Simulation summary

[vdW-DF2] iPrOH adsorbed on bare NiAl(110), non-dissociative adsorption, θ = 1.08 nm⁻²: shortest interfacial O-Al bond, adsorbate O to substrate Al = 2.05 angstrom
[rev-vdW-DF2] acetic acid adsorbed on bare Al(111), coverage 0.91 per nm², intact: shortest interfacial O-Al bond, adsorbate O to substrate Al = 1.82 angstrom
[r2SCAN+rVV10] H2O adsorbed on a fluorinated α-Al2O3(1-102) surface bearing 8.2 terminal F/nm² and 8.2 bridging F/nm², non-dissociative adsorption, θ = 0.82 nm⁻² (remark: the surface is metastable, as it has a lower form; a bond of the surface opens): shortest interfacial O-Al bond, adsorbate O to substrate Al = 1.85 angstrom, shortest donor-H-to-acceptor distance in O-H···F hydrogen bonds from the adsorbate = 1.56 angstrom, largest change in O–H bond distance upon adsorption = 0.041 angstrom
[rev-vdW-DF2] Al(CH3CH(CH2)CH3)2(hfac) adsorbed on Al-terminated θ-CuAl2(001), hfac: hexafluoroacetylacetonate: nearest-neighbour O_ads–Al_surf distance = 1.93 angstrom, nearest-neighbour C_ads–Al_surf distance = 2.22 angstrom, longest aluminum-carbon bond length in the adsorbate = 1.99 angstrom, d_max(C-C) within the adsorbate = 1.54 angstrom, longest aluminum-oxygen bond length in the adsorbate = 1.93 angstrom, longest oxygen-carbon bond length in the adsorbate = 1.46 angstrom